Simulation summary

## ZrTiSn2 (Pmn21), biaxially strained by -0.75% in the (010) plane
PBEsol results
DOS near EF (about ±0.2 eV): 0.383 states/eV per atom
elastic strain energy: 0.860 meV/atom
⟨σ∥⟩ (tension positive): -0.890 GPa

## Pb3Zr2S7 (I4/mmm)
PET-OMat-S (machine-learned potential) results
lowest ω_opt(Γ) (< 0 if imaginary): -106.3 cm⁻¹

## Y4As2S3 (P-6m2)
PET-MAD-S 1.6+D3(BJ) (machine-learned potential) results
cell volume per atom: 25.4 Å³ per atom

## InBNAs (P3m1), at 2 GPa
rev-vdW-DF2 results
lattice parameter a: 2.954 Å
c: 15.21 Å
mass per unit volume: 6.197 g cm⁻³
average nearest-neighbor distance: 2.109 Å
shortest bond length from As to its first coordination sphere: 1.994 Å
maximum distance from As to its first-shell neighbors: 2.068 Å